{"formula": "Eu3Mg2Cu2P4", "sg": "P-3m1", "xc": "HSE12s", "maximum atom-resolved spin moment [μB]": 6.986}
{"formula": "NiGeO3", "sg": "R3c", "case": "in the NiSnO3 lattice", "xc": "r²SCAN", "maximum atom-resolved spin moment [μB]": 1.698}
{"formula": "NdCsS2", "sg": "P6_3/mmc", "case": "at 2 gigapascals", "xc": "GGA-PBEsol", "maximum atom-resolved spin moment [μB]": 2.900}
{"formula": "MnS", "sg": "I-4m2", "xc": "r²SCAN0", "maximum atom-resolved spin moment [μB]": 4.502, "experiment": "MnS (α, Fm-3m): ordered moment = 5 μB (for Mn, low temperature, neutron diffraction)"}
{"formula": "CoAgCuBr4", "sg": "I-4", "xc": "PBEsol+SOC", "maximum atom-resolved spin moment [μB]": 2.321, "largest magnitude of the atomic orbital moment μL [μB]": 0.178}
{"formula": "InCdMoF6", "sg": "P312", "xc": "vdW-DF-cx", "maximum atom-resolved spin moment [μB]": 2.406}
{"formula": "LaMnSbO6", "sg": "P312", "case": "-3% biaxial strain in the (10-10) plane, other dimensions held", "xc": "mTASK", "maximum atom-resolved spin moment [μB]": 3.085}
{"formula": "A-type Gd2O3", "xc": "HISS", "maximum atom-resolved spin moment [μB]": 6.917}